Simulation summary

With HISS, we obtain for Bi2Sb2STe5 (R3m) a calculated direct gap E<sub>g</sub>,dir of 0.786 eV.

With r2SCAN+D4, we obtain for Al<sub>2</sub>SSe<sub>2</sub> (Imm2, No. 44) a m<sub>e</sub>* of 0.37 m_0.

With AM05, we obtain for BaRhInSn (R3m) a calculated band gap of 0.00 eV.

Calculations on VWRhAu (Pmmm) with DFT (LDA) yield a ΔE<sub>f</sub> of -0.05 eV/atom.